DFT results

Ir(CH2CHCH2)(CO)2* dissociation into Ir(CO)2* and CH2CHCH2* on Ir(211) / harmonic transition-state theory on r2SCAN+rVV10//rev-vdW-DF2 (remark: the same calculation in rev-vdW-DF2 missed its lab check on barriers) / log10 of the forward rate constant in s⁻¹ (200 °C) 9.7 / log10 of the forward rate constant in s⁻¹ (300 °C) 10.4 / log10 of the forward rate constant in s⁻¹ (400 °C) 10.8 / log10 of the backward rate constant in s⁻¹ (300 °C, per site at unit coverages) 3.0
BN(C(CH3)(NCH3))(CH3)_ad → Me-amd_ad + B_ad at the ruthenium (10-11) surface, Me-amd: N,N'-dimethylacetamidinate / harmonic transition-state theory on r2SCAN+rVV10//rev-vdW-DF2 (remark: the same calculation in rev-vdW-DF2 missed its lab check on barriers) / log10 of the forward rate constant in s⁻¹ (200 °C) 2.9 / log10 of the forward rate constant in s⁻¹ (300 °C) 4.5 / log10 of the forward rate constant in s⁻¹ (400 °C) 5.7 / log10 of the backward rate constant in s⁻¹ (300 °C, per site at unit coverages) 2.9
MoOCl4(a) → MoOCl3(a) + Cl(a) on the Mo(110) surface with a preadsorbed chlorine density of 5.3 atoms/nm², 1.12 nm² surface supercell / harmonic transition-state theory on r2SCAN+rVV10//rev-vdW-DF2 (remark: the same calculation in rev-vdW-DF2 missed its lab check on clean surfaces' barriers; the layer rearranges into a higher form than its reference, and a lower one may exist; it may split as it lands) / log10 of the forward rate constant in s⁻¹ (200 °C) 10.3 / log10 of the forward rate constant in s⁻¹ (300 °C) 10.8 / log10 of the forward rate constant in s⁻¹ (400 °C) 11.1 / log10 of the backward rate constant in s⁻¹ (300 °C, per site at unit coverages) 5.7
dissociation step SiCl3N(CH3)2(a) → N(CH3)2(a) + SiCl3(a) on the Si-terminated (10-11) slab of hexagonal MoSi2 / harmonic transition-state theory on r2SCAN+rVV10//rev-vdW-DF2 (remark: the same calculation in rev-vdW-DF2 missed its lab check on barriers) / log10 of the forward rate constant in s⁻¹ (200 °C) -0.1 / log10 of the forward rate constant in s⁻¹ (300 °C) 1.8 / log10 of the forward rate constant in s⁻¹ (400 °C) 3.2 / log10 of the backward rate constant in s⁻¹ (300 °C, per site at unit coverages) -2.2 / log10 of the reaction probability per collision from the gas (300 °C) -10.1
reaction Co(EtCp)2* → Co(cyclo[C(CHCH3)CHCHCHCH])(EtCp)* + H* on Co(0001) / harmonic transition-state theory on r2SCAN+rVV10//rev-vdW-DF2 (remark: the same calculation in rev-vdW-DF2 missed its lab check on barriers) / log10 of the forward rate constant in s⁻¹ (200 °C) 7.4 / log10 of the forward rate constant in s⁻¹ (300 °C) 8.4 / log10 of the forward rate constant in s⁻¹ (400 °C) 9.2 / log10 of the reaction probability per collision from the gas (300 °C) 0.0
ring cleavage of surface-bound cyclo[C(C)CCHCHCH] to give the open-chain species CCHCHCHCC* on Rh(211) / harmonic transition-state theory on rev-vdW-DF2 (remark: this method missed its lab check on barriers) / log10 of the forward rate constant in s⁻¹ (200 °C) 6.2 / log10 of the forward rate constant in s⁻¹ (300 °C) 7.4 / log10 of the forward rate constant in s⁻¹ (400 °C) 8.3 / log10 of the backward rate constant in s⁻¹ (300 °C) 3.3